Calculated properties

DFT (PBE) predicts that the (10-11) surface of alpha-quartz GeO2 (space group P3221) (10.5 Å film) has a surface energy of 1.23 J/m².
DFT-LDA predicts that the (010) surface of Pt2AuAg intermetallic (space group C2/m) (5.6 Å film) (remark: doubtful: it includes the strain energy of another functional's geometry) has a surface energy of 2.26 J/m².